| formula | symmetry | system | method | remark | result |
|---|---|---|---|---|---|
| CsScCdBr6 | P312, trigonal | (11-20) surface, 7.0 Å thick film | HSE06 | - | electron affinity 3.27 eV |
| Al3GaC3 | Pm, monoclinic | - | r2SCAN | - | calculated band gap 1.54 eV |
| L12 Co3Pd | - | (111) surface, 8.3 Å thick film | r2SCAN | - | mean distance to the nearest neighbour 2.461 Å; distance between the film's outermost nuclei 6.676 Å; shortest distance between two atoms 2.423 Å |
| In4AlP4As | Imm2, orthorhombic | Cd substitutional on In (Cd_In) (site 3 of 4), 1-in-12 replacement | PBEsol | - | substitution energy 1.00 eV |
| Y3RhAl3Sn2 | P31m | neutral Al-on-Y antisite, 27-atom cell, from the pure elements | optB88-vdW | doubtful: it includes the strain energy of another functional's geometry | formation energy 2.12 eV |
| W4Rh5Zn | P4/mmm, tetragonal | (101) surface, 8.2 Å thick film | SevenNet-l3i5 (machine-learned potential) | - | surface energy 2.30 J/m2 |
| HfTi2VSi8 | P1, triclinic | neutral vanadium on the Si site (next to 2 Hf, 2 Si, 2 Ti and 2 V), cell size N_atoms = 36 | HSE06 | - | density of states within about 0.4 eV of the Fermi level 0.263 states/eV per atom |
| YZr5Zn6 | Immm, orthorhombic | (001) surface, 21.2 Å thick film | HISS | - | work function 4.24 eV |